Computed values

HSE06 hybrid DFT run on lithium hexafluorogermanate (space group P-31m) finished: theoretical minimum direct band gap = 8.98 eV